Within r2SCAN, BaIr4In2Ge4 (space group I-42m) is found to have a field gradient Vzz (Ba) of 0.61 ×10²¹ V/m², a field gradient's asymmetry (Ba) of 0.00, a quadrupole coupling size (Ba) of 3.48 MHz, a highest NQR line (Ba) of 1.74 MHz, a field gradient Vzz (In) of -22.3 ×10²¹ V/m² and a field gradient's asymmetry (In) of 0.49.